DFT results

Compound & Space group & Case & Theory & Remark & Result & expt. \\
\hline
InSc$_3$N$_4$ & Cmmm, No. 65 & neutral Sc monovacancy ($\mathrm{V_{Sc}}$) (site 2 of 2), 32-atom cell & r2SCAN & doubtful: the moment doesn't fit the electron count, so bands are partly filled on this k-mesh & net spin moment of the cell 2.862 μB; largest spin moment on one atom 0.368 μB & - \\
ReMo$_3$S$_8$ & Pm, No. 6 & - & PET-OMat-S (machine-learned potential) & doubtful: it includes the strain energy of another functional's geometry & formation energy -0.74 eV/atom & - \\
Ta$_3$Ge$_4$Si$_2$ & C222, No. 21 & - & PBE & doubtful: it includes the strain energy of another functional's geometry & formation energy -0.26 eV/atom & - \\
V$_2$N$_3$ & P$\bar{3}$m1, No. 164 & Mn atom occupying a vanadium lattice site ($\mathrm{Mn_{V}}$), 1 in 14 & MACE-MPA-0 (machine-learned potential) & - & substitution energy 1.75 eV & - \\
fluorite-type PtAl2 & Fm-3m & (110) surface, 12.6 Å film & PET-MAD-S 1.6 (machine-learned potential) & - & surface energy 1.43 J/m2 & - \\
TaLaN$_2$F$_2$ & Cmc2$_1$, No. 36 & - & PBE & - & mean electron effective mass 1.41 m_e & - \\
Sn$_6$CuAu$_5$ & P$\bar{3}$m1, No. 164 & (10$\bar{1}$0) facet, 3.7 Å film & PET-OMAD-S (machine-learned potential) & - & surface energy 0.58 J/m2 & - \\
hexagonal close-packed Ru & - & (10$\bar{1}$0) facet, 7.0 Å film & PBE & - & work function 4.81 eV & work function = 4.6 eV (single crystal, (10-10) face, recommended from several methods) \\
AlInN$_2$ & I$\bar{4}$2d, No. 122 & - & PET-MAD-S 1.6 (machine-learned potential) & - & volume 12.7 Å³/atom & - \\
Ga$_8$Te$_4$Se$_3$S & P3m1, No. 156 & - & PBE+D3(BJ) & - & lattice constant a 3.918 Å; lattice constant c 32.26 Å & - \\
InTe & - & I atom occupying a Te lattice site ($\mathrm{I_{Te}}$) in a sheet, 25% I & WC & doubtful & work function 4.22 eV & - \\
PdTe2 & Pa-3 & - & r2SCAN & - & formation energy -0.29 eV/atom & PdTe2 (P-3m1): formation enthalpy = -75.75 kJ/mol, or -0.2617 eV/atom (298.15 K, solution calorimetry) \\
Mg3TeO6 & R-3 & N substituting for O (site 1 of 2), 1 in 24 & PBEsol & doubtful & largest spin moment on one atom 0.561 μB & - \\
InSbTe$_3$ & - & Bi atom occupying a Te lattice site ($\mathrm{Bi_{Te}}$) (next to 3 In and 3 Sb) in a sheet, 1 in 12 & PBE & - & substitution energy 0.98 eV & - \\
AlGaCu$_2$O$_4$ & C2/m, No. 12 & neutral H in an interstitial position ($\mathrm{H_{i}}$), under +2.4% of biaxial strain in the (10-10) plane, 32-atom cell, from the pure elements & PBE+rVV10L & doubtful: it includes the strain energy of another functional's geometry & formation energy 0.79 eV & - \\
AlCo & R$\bar{3}$m, No. 166 & (10$\bar{1}$0) facet, 6.2 Å film & PBE & - & work function 4.28 eV & - \\